{"formula": "monoclinic H₃LiO₂", "sg": "No. 12", "case": "neutral V_{H} (site 2 of 2), 48-atom supercell", "xc": "LDA", "calculated width of the largest electronic gap close to EF [eV]": 3.862, "calculated E_LUMO − E_HOMO [eV]": 0.980}